1. H/Si(111) (initially one H atop each surface Si) with 5.2 × 10¹⁴ cm⁻² of the H replaced by F, recoil ejection of F from the surface, kick along the outward normal to the F atom, which has 1 F-Si bond to the surface and is outermost, 1.15 nm² cell at 0 K: PBEsol on r2SCAN geometries (remark: the same calculation in r2SCAN missed its lab check on differences between elements' cohesive energies) frozen-atom removal energy (to take neutral F far away with every atom frozen) 6.14 eV
2. monoclinic ZnGaInO₄ in P2/m, F atom occupying an O lattice site paired with an Al atom occupying a Ga lattice site, Ga and Zn ordered in rows, charge +1, on the O site with 1 Ga at 1.94 Å and 3 In at 2.21 to 2.23 Å: r2SCAN Bader charge of Ga (one atom 3.8 Å from the defect's centre) 1.92 e, Bader charge of O (one atom 3.8 Å from the defect's centre) -1.29 e, Bader charge of Zn (mean over 2 atoms 3.9 Å from the defect's centre) 1.33 e
3. a-SiO₂ with OH:Si = 1:6 (Si₃₆O₇₅H₆ cell), one Kr atom, at one cell's lowest site, centred 3.53 Å from the nearest atom of the undisturbed glass, closest contact Kr to O 3.55 Å: r2SCAN+rVV10 (remark: not checked against measurements; the glass is a bond-switching model) solution energy (from the free gas, negative if bound) -0.34 eV, zero-point correction to the solution energy 0.01 eV
4. an extra Al atom in densified amorphous SiO2, charge +2, mean over cells' lowest sites: r2SCAN (remark: this method missed its lab check; the glass is a bond-switching model) distance from Al to its nearest atom 1.79 Å
5. HF₂⁻-mediated Si–O bond scission in the SiO₂ model cluster SiF₃-OSi(OH)₂F in water, 3 further explicit waters, etchant at 1 mol/L, associative path: ωB97M-V/SMD//B3LYP-D4 (remark: this method missed its lab check; in ωB97M-V/SMD it lies below a neighboring minimum, so is no barrier from that side) Gibbs energy of the third transition state relative to the separated reactants (H transfer, 25 °C) -52.9 kJ/mol
6. amorphous indium gallium zinc oxide with an atomic ratio of In:Ga:Zn = 3:1:2, In atom (bonded to 6 O; 3.82 Å from the defect) at interstitial H (charge -1; as H on metal; nearest metals Ga at 1.8 Å, In at 1.8 Å, Zn at 2.9 Å, In at 3.0 Å and In at 3.3 Å): HSE06 on r2SCAN geometries (remark: such values missed their lab check, which had only other elements; a learned potential made the glass; usually not the lowest form at this charge) quadrupole coupling C_Q of ¹¹⁵In 191 MHz
7. SiOCH, modeled as methylated amorphous SiO₂ with 2.8 Si-CH₃ and 1.4 OH per nm², reaction Ru(chd)(CO)3 → Ru(chd)(CO)2* + CO (Ru(chd)(CO)3 = tricarbonyl(1,3-cyclohexadiene)ruthenium) at a full inhibitor layer of (dimethylamino)trimethylsilane (bound by SiMe3(NMe2) + H* → SiC3H9* + C2H7N; 0.7 per nm²), 1.45 nm² cell, gas at 10 Pa: transition-state theory on rev-vdW-DF2//r2SCAN+rVV10 (remark: not checked against measurements; a product has no bond to the surface, and might desorb; one patch of a glass that a learned potential made; the slab may have a lower form; with estimated vibrations) log10 of the net rate per site in s⁻¹, ignoring competing reactions (150 °C) -16.2, log10 of the net rate per site in s⁻¹, ignoring competing reactions (250 °C) -13.4, log10 of the net rate per site in s⁻¹, ignoring competing reactions (350 °C) -11.4
8. porous organosilica glass (SiCOH) with Me/Si = 2/3 (simulation cell: Si₂₇C₁₈O₄₅H₅₄), reaction Si-O + HBr → Si-Br + H-O of one molecule with one Si-O bond, at one 1.63 Å bond picked for a low product, with the attacked Si bonded to 3 O and 1 C, and the leaving O to 2 Si at an angle of 151° to the bond: transition-state theory on r2SCAN+rVV10 (remark: not checked against measurements; the glass is a bond-switching model; rough, as the saddle's unstable mode wasn't resolved; no tunnelling or back reaction) log10 of the prefactor in s⁻¹ (including the zero-point term, 900 °C) 11.4